WC run on ordered Cs₀.₂₅K₀.₅Na₀.₂₅ [P4/mmm] (remark: doubtful: it includes the strain energy of another functional's geometry) finished: energy of mixing from CsK3 and CsNa3 in the P4/mmm structure = 4.267 meV/atom